First-principles data

MgZn2Te3 in I-4m2, (100) surface, 10.9 Å film / WC (remark: doubtful: it includes the strain energy of another functional's geometry) / surface formation energy: 0.33 J m-2
ScNi2Cu4 in I4/mmm, (101) surface, 11.2 Å film / rMS-RPBEl (remark: doubtful: it includes the strain energy of another functional's geometry) / surface formation energy: 1.79 J m-2
Sr2Ca6Ir in Fm-3m, (111) surface, 6.5 Å film / PET-MAD-S 1.6 (machine-learned potential) / surface formation energy: 0.37 J m-2
CaFeNiAs₂(100) surface in I-4m2, #119, 7.9 Å film / HSE (remark: not the ground state; doubtful: it includes the strain energy of another functional's geometry) / surface formation energy: 0.88 J m-2
InAlAsSb(11-20) surface in P3m1, #156, 10.8 Å film / r²SCAN / surface formation energy: 0.44 J m-2
InGaAl₃P₅(100) surface in Imm2, #44, 7.8 Å film / r²SCAN+SOC (remark: doubtful: it includes the strain energy of another functional's geometry) / surface formation energy: 0.93 J m-2
LaY₄Se₅(11-20) surface in R-3m, #166, 8.1 Å film / TM (remark: doubtful: it includes the strain energy of another functional's geometry) / surface formation energy: 1.05 J m-2
CaLa₂Pt₂(100) surface in P4/mbm, #127, 11.9 Å film / r²SCAN+SOC (remark: doubtful: it includes the strain energy of another functional's geometry) / surface formation energy: 0.99 J m-2
CuBSSe(010) surface in Cc, #9, 14.4 Å film / r²SCAN+SOC (remark: doubtful: it includes the strain energy of another functional's geometry) / surface formation energy: 0.36 J m-2
Mn₂FeSn(110) surface in F-43m, #216, 8.4 Å film / HISS (remark: doubtful: it includes the strain energy of another functional's geometry) / surface formation energy: 0.04 J m-2
SrH₄N₂(110) surface in I4₁/amd, #141, 7.7 Å film / r²SCAN / surface formation energy: 0.37 J m-2
K₂AgVS₄(010) surface in Fddd, #70, 16.1 Å film / HISS (remark: doubtful: it includes the strain energy of another functional's geometry) / surface formation energy: 0.23 J m-2
Cs2CeI6 in Fm-3m, (111) surface, 13.6 Å film / HSEsol (remark: doubtful: it includes the strain energy of another functional's geometry) / surface formation energy: 0.05 J m-2
ZrCd₃(111) surface in Pm-3m, #221, 7.5 Å film / HSE (remark: doubtful: it includes the strain energy of another functional's geometry) / surface formation energy: 1.21 J m-2
Mg₅In₂Sn₂(001) surface in C2/m, #12, 6.2 Å film / r²SCAN / surface formation energy: 0.61 J m-2
Mo2Ge3 in C2/m, (100) surface, 11.1 Å film / MACE-MPA-0 (machine-learned potential) / surface formation energy: 1.16 J m-2
Ba3Pd2Cu2 in C2/m, (010) surface, 6.6 Å film / GGA-PBEsol / surface formation energy: 0.78 J m-2
LaSnO in P4/nmm, (100) surface, 6.1 Å film / GGA-PBEsol / surface formation energy: 0.69 J m-2
ZrMn₆Ge₆(10-11) surface in P6/mmm, #191, 3.8 Å film / GGA-PBEsol / surface formation energy: 1.89 J m-2
MgIr₂O₆(001) surface in P4₂/mnm, #136, 4.6 Å film / r²SCAN / surface formation energy: 3.21 J m-2
V3Cu in Cmmm, (100) surface, 9.2 Å film / PET-MAD-S 1.6 (machine-learned potential) / surface formation energy: 2.52 J m-2
C14 TiCr₂(10-10) surface in P6₃/mmc, #194, 8.4 Å film / HSE (remark: doubtful: it includes the strain energy of another functional's geometry) / surface formation energy: 3.14 J m-2
InAl2Sb3 in C2, (100) surface, 6.7 Å film / PBEsol+D3 (remark: doubtful: it includes the strain energy of another functional's geometry) / surface formation energy: 0.73 J m-2
strontium stannate (SrSnO₃) in R-3c, #167, (11-20) surface, 8.6 Å film / PET-OMat-S+D3(BJ) (machine-learned potential) / surface formation energy: 1.35 J m-2
FeCo₄Ni₄(001) surface in I4/mmm, #139, 5.2 Å film / DFT-LDA (remark: doubtful: it includes the strain energy of another functional's geometry) / surface formation energy: 3.47 J m-2
Y₅NiSe₄(100) surface in I4/m, #87, 8.9 Å film / MACE-MPA-0 (machine-learned potential) / surface formation energy: 0.85 J m-2
TiVAs(101) surface in P4/nmm, #129, 9.5 Å film / GGA-PBEsol / surface formation energy: 2.55 J m-2
CaV₃O₈(110) surface in C2/m, #12, 4.7 Å film / r²SCAN / surface formation energy: 0.47 J m-2
PbHfO3 in P21/m, (010) surface, 5.1 Å film / PET-MAD-S 1.6 (machine-learned potential) / surface formation energy: 1.02 J m-2
Fe₃Co₂Pt₄(001) surface in C2/m, #12, 15.0 Å film / PET-OMat-S (machine-learned potential) / surface formation energy: 2.14 J m-2
VPd in Pnma, (110) surface, 5.9 Å film / GGA-PBEsol / surface formation energy: 2.26 J m-2
Ru₅AuGa₆(001) surface in Immm, #71, 19.1 Å film / r²SCAN+rVV10+SOC (remark: doubtful: it includes the strain energy of another functional's geometry) / surface formation energy: 2.19 J m-2